{"compound": "Ge2 O7 Sr3", "space_group": "I4/mmm, No. 139", "method": "derived from a search for surface states (r2SCAN)", "fraction of the bulk semilocal band gap retained at the surface [%]": 100}
{"compound": "Ta3O6N", "space_group": "Cm", "method": "derived from a search for surface states (r2SCAN)", "fraction of the bulk semilocal band gap retained at the surface [%]": 73}
{"compound": "Al2 Ga1 P3", "space_group": "Cc, No. 9", "method": "derived from a search for surface states (r2SCAN+rVV10)", "remark": "may differ on a face or cut of like energy", "fraction of the bulk semilocal band gap retained at the surface [%]": 73}
{"compound": "thortveitite-type Sc2Ge2O7", "method": "derived from a search for surface states (r2SCAN)", "fraction of the bulk semilocal band gap retained at the surface [%]": 92}
{"compound": "stannite Ag2ZnSnS4", "method": "derived from a search for surface states (r2SCAN)", "fraction of the bulk semilocal band gap retained at the surface [%]": 100}
{"compound": "Al1 Ga3 N4", "space_group": "Cm, No. 8", "method": "derived from a search for surface states (r2SCAN)", "remark": "may differ on a face or cut of like energy", "fraction of the bulk semilocal band gap retained at the surface [%]": 80}
{"compound": "Al1 In3 N4", "space_group": "Cm, No. 8", "method": "derived from a search for surface states (r2SCAN)", "remark": "may differ on a face or cut of like energy", "fraction of the bulk semilocal band gap retained at the surface [%]": 67}
{"compound": "Ga1 O9 V3", "space_group": "C2/c, No. 15", "method": "derived from a search for surface states (r2SCAN)", "remark": "a learned potential puts a cut that couldn't be used 0.09 J/m² lower", "fraction of the bulk semilocal band gap retained at the surface [%]": 88}
{"compound": "B2 O4 Sr1", "space_group": "Pbcn, No. 60", "method": "derived from a search for surface states (r2SCAN)", "fraction of the bulk semilocal band gap retained at the surface [%]": 94}
{"compound": "Al4 As4 Cd1 S1", "space_group": "Pmn21, No. 31", "method": "derived from a search for surface states (r2SCAN)", "fraction of the bulk semilocal band gap retained at the surface [%]": 97}
{"compound": "Ba3 Ca2 N6 Si2", "space_group": "C2/c, No. 15", "method": "derived from a search for surface states (r2SCAN)", "fraction of the bulk semilocal band gap retained at the surface [%]": 50}
{"compound": "Cd1 Cu2 S2 Si1 Te2", "space_group": "C2, No. 5", "method": "derived from a search for surface states (r2SCAN)", "fraction of the bulk semilocal band gap retained at the surface [%]": 100}